[r²SCAN] amorphous InGaZnO4 (cooled at 270 K/ps), Zn atom (bonded to 4 O; 3.81 Å from the defect) at an O vacancy holding two H (charge +2; as one H on metal and a hydroxyl; the missing O was bonded to 1 In, 1 Ga and 2 Zn; nearest metals Ga at 1.8 Å, In at 2.1 Å, Zn at 2.4 Å, Zn at 2.5 Å and In at 3.5 Å) (remark: not checked against measurements; a learned potential made the glass; without the cell's charged background, about 0.2 eV higher per unit of positive charge; with the core hole its sign may differ): ΔEB(Zn 1s, initial state) with respect to the pristine-film Zn average = 0.24 eV, initial-state Zn 1s core-level binding energy shift relative to the same atom in the defect-free structure = 0.08 eV
[HSE] B3 aluminium arsenide, Au interstitial (remark: a lower state may be missing; a charge may not be stable; this method missed its lab check on levels): ZPL energy for hole capture by the 0 charge state = 1.64 eV, lattice relaxation energy for hole capture by the 0 charge state = 0.36 eV, ⟨ħω⟩ (h⁺ capture, initial q = 0) = 27 meV, classical energy barrier for hole capture by multiphonon emission at charge 0 = 1.15 eV, emission peak energy for radiative hole capture in charge state 0 = 1.28 eV, emission linewidth at 300 K for hole capture by the 0 charge state = 0.33 eV
[RPBE//r2SCAN+rVV10] α-cristobalite SiO₂(101) with single silanols (one OH per surface Si) at 4.9 per nm², reaction O-MoCl2(OH)2* + H2O → O-MoCl(OH)3* + HCl (co-reactant's ligand exchange; following O-H* + MoCl5 → O-MoCl4* + HCl and then O-MoCl4* + H2O → O-MoCl3(OH)* + HCl and then O-MoCl3(OH)* + H2O → O-MoCl2(OH)2* + HCl; the grafted Mo is bonded to one O of the surface), 1.63 nm² cell (remark: not checked against measurements; other bonds change too): energy of reaction between isolated reactants and isolated products = 0.10 eV, E(adsorbed products) − E(separated reactants), before desorption = 0.11 eV, desorption energy of the gaseous product = -0.01 eV
[r2SCAN+rVV10] bare Ir(111) surface, surface Ir atom (bonded to 9 Ir, and to Cl and Zr of the adsorbate; 0.1 Å above the adsorbate-free surface's top heavy atom) beside intact adsorbed ZrCl4, coverage 0.98 per nm²: min. Ir-Ir bond distance = 2.68 Å, maximum Ir–Ir bond length = 2.84 Å, distance from surface Ir to the bonded Cl atom of the adsorbate = 2.45 Å, distance from surface Ir to the bonded Zr atom of the adsorbate = 3.06 Å
[HSE06 on r2SCAN geometries] amorphous In-Ga-Zn oxide (In:Ga:Zn = 3:1:2), In atom (neighbours O at 2.05, 2.13, 2.19 and 2.26 Å; H at 1.82 Å; nearest metal In at 3.03 Å; 1.82 Å from the defect) at an O vacancy holding one H (charge +1; as H on metal; the missing O was bonded to 3 In and 1 Ga; nearest metals In at 2.0 Å, In at 2.2 Å, In at 2.3 Å, Ga at 2.8 Å and Zn at 3.2 Å) (remark: such values missed their lab check, which had only other elements; a learned potential made the glass): ¹¹⁵In quadrupolar coupling constant C_Q = -225 MHz, electric field gradient asymmetry parameter = 0.20
[r²SCAN] indium gallium oxide (amorphous, 2 In per 1 Ga), O atom (bonded to 2 In and 2 Ga at 1.80 to 2.30 Å), defect-free, quenched sample 1 (remark: such values missed their lab check; a learned potential made the glass; the sign means little, as η is near 1): C_Q(¹⁷O) = 2.15 MHz, electric field gradient asymmetry parameter = 0.98
[HSE06 on r2SCAN geometries] amorphous InGaZnO_x (In/Ga/Zn molar ratio 2/2/1), O atom (bonded to 1 In, 2 Ga and 1 Zn at 1.93 to 2.35 Å), defect-free, quenched sample 1 (remark: such values missed their lab check; a learned potential made the glass): C_Q(¹⁷O) = 4.71 MHz
[r2SCAN with half a core hole] amorphous InGaZnO_x (In/Ga/Zn molar ratio 1/2/1), O atom (neighbours Ga at 1.86 Å (which has 4 O), In at 2.13 Å (5 O), In at 2.23 Å (5 O), In at 2.31 Å (6 O); 2.62 Å from the defect) at an O vacancy (charge +2; the missing O was bonded to 1 In and 2 Ga; nearest metals Ga at 2.0 Å, In at 2.4 Å, Ga at 2.6 Å, Zn at 2.6 Å and In at 3.2 Å), 1 eV broadening, energy scale calibrated to ZnO's measured peak (remark: such values missed their lab check; a learned potential made the glass; includes a lasting rearrangement of the glass): leading-edge position of the O K-edge XAS at σ_abs = 0.25 Mb = 531.63 eV, O K-edge XAS intensity-weighted average energy (IWAE, 528–548 eV) = 539.20 eV, O K-edge XANES peak energy (peak 1 of 2) = 533.0 eV, hν at the 2nd of 2 O K-edge absorption maxima = 540.8 eV
[r²SCAN] N vacancy with added 2 H near the interface of Si3N4 on Si(001), 0.1 Å into the Si from interface 1 (remark: one site in one model; shallow levels aren't counted): stable charge state at the Si VBM = 1 e, q at EF = E_CBM of Si = 0.00 e
[harmonic transition-state theory on rev-vdW-DF2] scission of surface-bound CH₃C into surface-bound CH₃ and a carbon adatom on Ru(101̄5) (remark: this method missed its lab check on barriers): base-10 logarithm of the forward reaction rate constant in s⁻¹ at 200 °C = 1.6, base-10 logarithm of the forward reaction rate constant in s⁻¹ at 300 °C = 3.5, base-10 logarithm of the forward reaction rate constant in s⁻¹ at 400 °C = 4.9, base-10 logarithm of the per-site reverse rate constant in s⁻¹ at 300 °C and unit coverages = 2.2
[PBE0-D3(BJ)//ωB97X-D3(BJ)] the gas-phase dissociation c-C5F8 → C5F7 (SMILES F[C]1C(F)=C(F)C(F)(F)C1(F)F) + F, parent molecule: octafluorocyclopentene (remark: not checked against measurements): D_0 = 4.32 eV
[HSE] interstitial Cl in amorphous Ga-Zn oxide (Ga:Zn = 1:1), at a site where it rests at charge -1 as a chloride ion, with Cl bonded to Zn at 2.39 Å, Zn at 2.46 Å, Zn at 2.75 Å, Fermi level at the conduction band minimum, against ½Cl2 (remark: a learned potential made the glass; not checked against measurements; one site in one model): formation energy of the defect in the -1 charge state = -0.77 eV